Simulation summary

an V atom occupying an Zr site in amorphous Zr$_{41}$Si$_{11}$N$_{48}$ (avg. over sites) was studied in RPBE on r²SCAN geometries (remark: not checked against measurements; a learned potential made the glass; sites were chosen for an easy hop of the host's atom), where its binding energy to a neighboring Zr vacancy (positive = attractive) equals -0.01 eV, its E$_m$ (hop into adjacent Zr vacancy) equals 1.46 eV and its vacancy-assisted diffusion activation energy measured from the Zr self-diffusion value (difference of migration barriers, less the binding to the vacancy) equals -0.37 eV.
an Li atom occupying an Zr site in amorphous Ni$_{50}$Zr$_{50}$ (avg. over sites) was studied in r²SCAN (remark: not checked against measurements; a learned potential made the glass; only 1 site gave a value; sites were chosen for an easy hop of the host's atom), where its binding energy to a neighboring Zr vacancy (positive = attractive) equals -0.15 eV and its E$_m$ (hop into adjacent Zr vacancy) equals 0.07 eV.